Simulation summary

## Q³ α-cristobalite SiO2(101) surface (4.9 SiOH nm⁻²), band of the C-O stretch of CO bonded to Ru (the higher in wavenumber of 2 such; one mode per cell) at the reacting site before the step O-Ru(C5H5)(CO)2* + H2O → O-Ru(OH)(CO)2* + CpH (earlier: RuCpEt(CO)2 binds at O-H and loses Et as C2H6), cell area 1.6 nm²
rev-vdW-DF2 results
remark: not checked against measurements
infrared intensity (per cell, field normal to the surface): 0.3 km/mol

## β-Si3N4(0001) with 6.0 NH2 and 6.0 NH per nm², band of the rock of NH2 bonded to Si (3 modes per cell) at the reacting site before the step N-H* + RuCp2 → N-Ru(C5H5)* + CpH, 1.5 nm² cell
DFT (PBEsol) results
remark: not checked against measurements; rough, from few k-points
infrared intensity (per cell, summed over both in-plane directions): 370 km/mol

## bare Si(100), with buckled dimers (p(2×2)), band of the rock of CH3 bonded to C (mixed with the C-C stretch of CH3 bonded to C; rock of CH3 bonded to N; the lower in wavenumber of 2 such; 3 modes per cell) at the reacting site after the step Hf(NEtMe)4 → Hf(NEtMe)3* + NEtMe*, 1.2 nm² cell
rev-vdW-DF2 results
remark: not checked against measurements; the product may have lower forms
infrared intensity (per cell, field normal to the surface): 0.6 km/mol

## a-InGaZnO4 with 6.9 surface OH sites per nm², band of the Ga-O stretch of OH bonded to two Ga (mixed with the In-O stretch of OH bonded to Ga and In; the lower in wavenumber of 2 such; one mode per cell) at the reacting site after the step O-GaMe2* + H2O → O-GaMe(OH)* + CH4 (earlier: GaMe3 binds at O-H and loses Me as CH4), cell area 1.2 nm²
DFT (PBEsol) results
remark: not checked against measurements; one small patch, and a learned potential made the glass; the product may have lower forms; less sure, as it couples to atoms that were held
infrared intensity (per cell, field normal to the surface): 0.1 km/mol